Calculated properties

[DD-PBE0 on HSE06 geometries] monoclinic HfO2, W_Hf-Ca_Hf pair, charge +1, spin 1/2, about C1 symmetry, nucleus: W with 7 O at 1.81 to 2.30 Å, part of the defect, 3.76 Å from the atom with the most spin (remark: this charge is never the stable one): site spin magnetisation (Voronoi-cell integration) = -0.001 electrons
[HISS] alpha-quartz SiO2 (space group P3221), vacancy of O next to a vacancy of O, net spin 0 μB at charge 0 and 1 μB at charge -1, in a metastable form at charge 0 (remark: such barriers missed their lab check, and real ones can be far lower): classical activation energy for electron capture at charge 0, from the CC diagram = 0.01 eV, Marcus barrier for electron capture in charge state 0 = 0.00 eV